compound & symmetry & case & method & result \\
\hline
Pd$_4$ZnPb & P$\bar{6}$m2, no. 187 & on the lattice of Ni4ZnPb & PBEsol & theoretical band gap 0.00 eV \\
Fe$_4$NiBi$_2$ & I4/mcm, no. 140 & - & PBE & a-axis lattice constant 10.28 Å; c-axis lattice parameter 4.478 Å \\
RuNbN$_2$ & P4/mmm, no. 123 & at 6 GPa & PET-MAD-S 1.6 (machine-learned potential) & lowest optical-branch frequency at the BZ center (negative for an imaginary mode) -219.9 cm^-1 \\
CdZnSc$_4$O$_8$ & F$\bar{4}$3m, no. 216 & - & r2SCAN & hole eff. mass (directional harmonic avg.) 0.992 m0 \\